crystal	space group	functional	bulk modulus B0 [GPa]
In3YLa2	No. 123	r²SCAN	54